Simulation summary

formula	symmetry	case	method	remark	result
gas-phase protolysis Sc(Me-amd)Cp2 + HCl → Sc(Me-amd)CpCl + CpH	-	Me-amd: N,N'-dimethylacetamidinate	PBE0-D3(BJ)//ωB97X-D3(BJ)	the same calculation in ωB97M-V missed its lab check on transition metals' reaction enthalpies	reaction enthalpy at 298 K -30.6 kJ/mol
F-terminated m-HfO2(-111) (18.3 F nm⁻²)	-	O atom (bonded to C; one of 5 alike) of intact adsorbed dicobalt hexacarbonyl tert-butylacetylene, coverage 0.76 per nm²	r²SCAN ΔSCF on r²SCAN+rVV10 geometries	not checked against measurements; the surface is metastable, as it has a lower form; a bond of the surface opens	initial-state part of the O 1s shift (relative to O bonded to C in gaseous CCTBA) 0.73 eV
cuprite Cu2O	-	interstitial P (P_i) diffusion, path: the lowest for long-range travel, charge +1	r²SCAN	a rival form or path lies close; not checked against measurements	migration barrier at a hydrostatic volume change of -1.5% 1.352 eV; migration barrier at a hydrostatic volume change of +1.5% 1.508 eV; migration barrier at -2% biaxial strain in the (001) plane in the most favourable orientation 1.392 eV; migration barrier at +2% biaxial strain in the (001) plane in the most favourable orientation 1.446 eV; migration barrier at -1% strain under uniaxial stress along [110] in the most favourable orientation 1.417 eV; migration barrier at +1% strain under uniaxial stress along [110] in the most favourable orientation 1.420 eV
Si dangling bond backed by two Si and one Ge near the interface of the HfO2/SiO2 stack on Si0.75Ge0.25(001) strained to Si	-	0.4 Å into the Si0.75Ge0.25 from interface 1, the upper (001) face of Si0.75Ge0.25 against SiO2, total charge 0, reaction: Si-H + H2O → Si-OH + H2	HISS	one path at one site in one model; the products have a lower arrangement; not checked against measurements	reverse barrier 1.66 eV
(101) surface of α-cristobalite SiO2 with 4.9 Q³ silanols/nm²	-	band of the antisymmetric Si-N stretch of N bonded to two C and Si (mixed with the symmetric N-C stretch of CH3 bonded to N; one mode per cell) at the reacting site after the step O-SiMe3* + SiH(NMe2)3 → O-SiH(NMe2)2* + SiMe3(NMe2) (earlier: SiMe3(NMe2) binds at O-H and loses NMe2 as HNMe2), 1.6 nm² cell	r²SCAN+rVV10	such values missed their lab check in r2SCAN+rVV10; the product may have lower forms; less sure, as it couples to atoms that were held	harmonic wavenumber 707 cm-1
Al(CH3)3* dissociation to Al(CH3)2* and CH3* on the Al-terminated Al3Ti(110) surface at a precoverage of 15.0 F nm⁻²	-	1.4 nm² cell	harmonic transition-state theory on r²SCAN+rVV10//rev-vdW-DF2	the same calculation in rev-vdW-DF2 missed its lab check on clean surfaces' barriers; the surface itself rearranges; the layer has a lower arrangement that the search missed; the saddle has no imaginary mode on a rigid slab; may include a further rebuilding of the surface; the saddle is mainly another motion than the bond's breaking	log10 of the forward rate constant in s⁻¹ (200 °C) 4.7; log10 of the forward rate constant in s⁻¹ (300 °C) 5.9; log10 of the forward rate constant in s⁻¹ (400 °C) 6.7
single Ni adatom at a close-packed step of Ag(100)	-	-	transition-state theory on PBEsol with r²SCAN+rVV10's prefactor	the same calculation in r2SCAN+rVV10 missed its lab check on barriers; the adatom is metastable, as it's lower once it enters or rearranges the surface; functionals disagree on its spin	rate per path of hopping along the step's foot (25 °C) 570 s⁻¹; rate per path of hopping along the step's foot (100 °C) 55000 s⁻¹; rate per path of hopping along the step's foot (250 °C) 1e+07 s⁻¹; rate per path of hopping along the step's foot (400 °C) 1.8e+08 s⁻¹
non-crystalline In-Ga oxide of metal composition In:Ga = 1:5	-	O atom (bonded to 3 Ga; 2.56 Å from the defect) at interstitial H (charge -1; as H on metal; nearest metals Ga at 1.5 Å, Ga at 3.0 Å, Ga at 3.0 Å, Ga at 3.2 Å and Ga at 3.3 Å)	HSE06 on r²SCAN geometries	such values missed their lab check; a learned potential made the glass; usually not the lowest form at this charge	quadrupole coupling C_Q of ¹⁷O 5.64 MHz
amorphous In-Ga-Zn oxide (In:Ga:Zn = 1:3:6)	-	Zn atom (bonded to 4 O; 2.27 Å from the defect) at interstitial H (charge -1; as a hydroxyl; nearest metals Zn at 2.3 Å, Zn at 2.4 Å, Ga at 2.6 Å, Zn at 2.6 Å and In at 3.0 Å)	r²SCAN	not checked against measurements; a learned potential made the glass; metals trap two of the electrons, and in HSE06 such forms are almost never as stable as charge +1; includes a lasting rearrangement of the glass; without the cell's charged background, about 0.2 eV higher per unit of positive charge; with the core hole its sign may differ	initial-state Zn 1s binding-energy shift (relative to its element's mean in the defect-free film) -0.27 eV; initial-state Zn 1s binding-energy shift (relative to the same atom without the defect) -0.15 eV
zinc-blende ZnS	F-43m	Pd on Zn's site	DD-RSH-CAM	-	emission width at 300 K (hole capture at charge -1) 0.33 eV
rhombohedral LaAlO3	R-3c	Cr on Al's site, in its lowest form at each charge	HSE	rough, as the host's stress is far from linear; not checked against measurements	pressure coefficient of the transition level's height above the valence band (+1/0) 16 meV/GPa; pressure coefficient of the transition level's depth below the conduction band (+1/0) -25 meV/GPa
bilayer of PtSSe (Se-Pt-S from the bottom) on PtSSe (S-Pt-Se from the bottom) in AbC AcB stacking	-	sites lettered from the bottom, anions in capitals	HSE06-D3(BJ) on r²SCAN+rVV10 geometries	not checked against measurements	electrostatic potential step (vacuum above minus below) 77.1 mV
Ni impurity at the hcp Ru (11-24)[1-100] symmetric tilt GB	-	1.55 solute atoms per nm²	GGA-PBEsol	the same calculation in r2SCAN missed its lab check	segregation energy from its most stable site in bulk Ru (negative if bound) (most stable site) -0.41 eV
α-Al2O3	-	H–Hf complex (H_i–Hf_Al), charge -1, spin 1/2, about C1 symmetry	PBEsol on HSE06 geometries	-	net spin on all the Al atoms 0.13 electrons; net spin on all the H atoms 0.06 electrons; net spin on all the Hf atoms 0.47 electrons; net spin on all the O atoms 0.35 electrons
amorphous Ga-Zn oxide (Ga:Zn = 1:5)	-	Zn atom (bonded to 4 O; 2.46 Å from the defect) at interstitial H (charge +1; as a hydroxyl; nearest metals Zn at 2.5 Å, Zn at 2.5 Å, Ga at 2.7 Å, Zn at 2.9 Å and Zn at 3.3 Å)	r²SCAN	not checked against measurements; a learned potential made the glass; without the cell's charged background, about 0.2 eV higher per unit of positive charge; with the core hole its sign may differ	initial-state Zn 1s binding-energy shift (relative to its element's mean in the defect-free film) 0.50 eV; initial-state Zn 1s binding-energy shift (relative to the same atom without the defect) 0.33 eV
GaN	-	Zn–Cd complex (ZnGa–CdGa), net spin 1 μB at charge -1 and 0 μB at charge -2, in a metastable form at charge -2	DD-r²SCAN	the pair isn't bound at some charges; such values missed their lab check	relaxation energy (charge -1, from the geometry of charge -2) 0.41 eV; Huang Rhys factor (charge -1, from the geometry of charge -2) 9.3; effective phonon energy (charge -1, along the -1/-2 configuration coordinate) 34 meV; relaxation energy (charge -2, from the geometry of charge -1) 0.48 eV; Huang Rhys factor (charge -2, from the geometry of charge -1) 10; effective phonon energy (charge -2, along the -1/-2 configuration coordinate) 39 meV
the reaction cyclo[CCH2CH2CCHCH2CHCH]* + O* → cyclo[CCCH2CH2CCHCH2CH]* + OH* on Ir(100)	-	-	rev-vdW-DF2	-	C-H distance in the transition state (breaking bond) 1.33 Å; H-O distance in the transition state (forming bond) 1.24 Å; magnitude of the transition state's imaginary frequency (rigid slab) 1160 cm-1; net Bader charge on the adsorbate in the transition state -0.76 e; zero-point correction to the forward barrier -0.08 eV
Hf	P6_3/mmc, no. 194	Ir solute	RPBE on r²SCAN geometries	the same calculation in r2SCAN missed its lab check on differences between solutes	equilibrium activation energy of diffusion by vacancies, from its most stable site 2.93 eV
BeO	P63mc	wurtzite structure, in shear on (0001) along [2-1-10], other stresses relaxed	RPBE	the same calculation in r2SCAN missed its lab check	ideal shear strength (first peak of the true stress) 25.3 GPa
amorphous In2O3	-	O atom (bonded to 3 In; 3.32 Å from the defect) at interstitial H (charge -1; as H on metal; nearest metals In at 1.7 Å, In at 2.2 Å, In at 2.6 Å, In at 2.8 Å and In at 2.9 Å)	HSE06 on r²SCAN geometries	such values missed their lab check; a learned potential made the glass; usually not the lowest form at this charge	quadrupole coupling C_Q of ¹⁷O 4.53 MHz
interstitial C near the nitrided SiO2/4H-SiC(11-20) interface	-	0.9 Å into the 4H-SiC from interface 2, bonded to 1 O at charge +2, bonded to 1 N + 3 Si at charge -2	HSE	one site in one model; this method missed its lab check	isotropic C-13 hyperfine coupling of the atom with the most spin (charge state -1) 132.6 MHz
Si4O5N2/Si(001)	-	Si dangling bond (backed by three Si, a centre of the Pb family) with B in place of the Si near the interface, 0.9 Å into the Si from interface 1	HSE	one site in one model; this method missed its lab check	isotropic B-11 hyperfine coupling of the atom with the most spin (charge state -1) 39.8 MHz
an O vacancy near the interface of amorphous HfO2 on monolayer WSe2	-	6.3 Å into the amorphous HfO2 from interface 1, total charge 0, reaction: among the atoms of the O vacancy + H2, a step that breaks Hf-O, Hf-O, Hf-O and Hf-H and forms Hf-H and Hf-O	HISS	one path at one site in one model; the start differs between HSE06 and r2SCAN; not checked against measurements	energy of the initial state relative to the neutral site alone and H2 in the gas -1.21 eV
amorphous phase of SnO2	-	reaction Sn-O + HCl → Sn-Cl + H-O of one molecule with one Sn-O bond, at one 2.05 Å bond picked as typical, with the attacked Sn bonded to 6 O, and the leaving O to 3 Sn at angles of 102° and 130° to the bond	r²SCAN+rVV10	a learned potential made the glass; other bonds change too; the molecule falls apart with no barrier; includes a lasting rearrangement of the glass	zero-point correction to the reaction energy (from the free gas and the empty glass) 0.17 eV